DFT results

| compound | symmetry | method | Young's modulus [GPa] |
|---|---|---|---|
| Cu5O5N | P-1, #2 | r2SCAN+U+rVV10 | 61 |
| Ba8Sr8Ca7GdMo8O47N | P1 | r²SCAN | 151 |
| Li2Ni23O24 | P2/m | r2SCAN+U | 247 |
| Ta2Ti24O53 | C2, #5 | r2SCAN+U | 163 |